DFT results

OFR2 predicts that Ba2CuH6 (I4/mmm, tetragonal) has an electronic DOS in a window of about ±0.2 eV centered on the Fermi energy of 0.154 states/eV per atom.
WC predicts that Pd5PbAs (P4/mmm, tetragonal) (in the unit cell of Pd5PbP) has an electronic DOS in a window of about ±0.2 eV centered on the Fermi energy of 0.412 states/eV per atom.
vdW-DF predicts that Cu7Al (I4/mmm, tetragonal) has an electronic DOS in a window of about ±0.2 eV centered on the Fermi energy of 0.279 states/eV per atom.
HSE03 gives W2CoIrSi2 (R-3m, rhombohedral) (in the unit cell of W2CoNiSi2) an electronic DOS in a window of about ±0.2 eV centered on the Fermi energy of 0.431 states/eV per atom.
DFT-PBEsol predicts that Hg5Al2 (I4/mmm) (at 2.5 GPa) has an electronic DOS in a window of about ±0.2 eV centered on the Fermi energy of 0.366 states/eV per atom.
DFT-HSE06 gives InBiS2 (C2/m, monoclinic) (at p = 6 GPa) an electronic DOS in a window of about ±0.2 eV centered on the Fermi energy of 0.104 states/eV per atom.
DFT-HSE06 predicts that InAsSTe2 (Imm2) (remark: doubtful) has an electronic DOS in a window of about ±0.2 eV centered on the Fermi energy of 0.242 states/eV per atom.
DFT-r2SCAN gives La2Ni4GaAl3 (P-4m2) an electronic DOS in a window of about ±0.2 eV centered on the Fermi energy of 0.778 states/eV per atom.
DFT-r2SCAN gives SnPbGe2 (Pmc21) an electronic DOS in a window of about ±0.2 eV centered on the Fermi energy of 0.063 states/eV per atom.
BEEF-vdW gives CaPt2As (I-42d, tetragonal) an electronic DOS in a window of about ±0.2 eV centered on the Fermi energy of 0.392 states/eV per atom.
DFT-PBEsol gives Pd4InSn2Sb (Pmm2, orthorhombic) an electronic DOS in a window of about ±0.2 eV centered on the Fermi energy of 0.402 states/eV per atom, a Voigt–Reuss–Hill shear modulus of 30.46 GPa, an E_Hill of 84.25 GPa, a Poisson's ratio (Voigt–Reuss–Hill average) of 0.383, a polycrystalline P-wave velocity of 3.995 km/s and a speed of sound (shear waves, polycrystal) of 1.741 km/s.
DFT-r2SCAN predicts that Na2LiNiH6 (Fm-3m, cubic) has an electronic DOS in a window of about ±0.2 eV centered on the Fermi energy of 0.240 states/eV per atom, a Voigt–Reuss–Hill shear modulus of 32.25 GPa, an E_Hill of 76.59 GPa, an elastic stiffness c11 of 83.27 GPa, an elastic stiffness c12 of 19.62 GPa and an elastic stiffness c44 of 32.54 GPa.
DFT-PBEsol predicts that Ni3Ag2Ga (Cmmm, orthorhombic) has an electronic DOS in a window of about ±0.2 eV centered on the Fermi energy of 0.488 states/eV per atom.
TPSS gives Ru2CoNiSi4 (Cmmm, orthorhombic) ((010)-plane biaxial strain: +1.5%) (remark: doubtful: the average over energy may be far from the value at the Fermi level itself, and can even change the other way) an electronic DOS in a window of about ±0.2 eV centered on the Fermi energy of 0.637 states/eV per atom.
PBEsol+U+SOC gives Gd2Rh3Al (R-3m, rhombohedral) (at p = 5 GPa) an electronic DOS in a window of about ±0.2 eV centered on the Fermi energy of 0.430 states/eV per atom, a highest spin moment of any atom of 6.893 μB and a largest orbital moment magnitude on any atom of 0.008 μB.
PBEsol+SOC gives tetragonal SrCuO2 (+1.5% [001] uniaxial strain, lateral dimensions fixed) an electronic DOS in a window of about ±0.2 eV centered on the Fermi energy of 0.182 states/eV per atom and a mean Fermi speed of 6.673 10⁵ m/s.